Calculated properties

Crystal & Space group & System & Method & Remark & Result \\
\hline
NiTiTe2 & No. 164 & non-spin-polarized & r2SCAN & - & volume 20.1 Å³/atom \\
SrTi2O5 & No. 59 & - & r2SCAN & - & shear modulus 46 GPa; Young's modulus 111 GPa \\
Lu3Sc2Ge3 & No. 193 & - & PBEsol & - & net moment 0.00 μB/atom \\
GeSiBr & No. 194 & - & r2SCAN & - & volume 26.1 Å³/atom \\
VS3 & P21/m & (102) surface & r2SCAN+rVV10 & may be polar & surface energy 0.44 J/m2 \\
ZrWO4 & I41/amd & - & Boltzmann equation in r2SCAN+U & without scattering by spins & ratio of the best direction's lattice thermal conductivity to the worst's at 300 K by the Boltzmann equation in r2SCAN+U 1.02; lattice thermal conductivity in its worst direction at 300 K by the Boltzmann equation in r2SCAN+U 14.37 W/(m K); mean lattice thermal conductivity at 300 K by the Boltzmann equation in r2SCAN+U 14.48 W/(m K) \\
Al2BiP & I-42d & - & HSE06+D3 & - & energy of formation -0.26 eV/atom \\
TlAuSe2 & I-42d & - & r2SCAN+rVV10 & - & energy of formation -0.08 eV/atom \\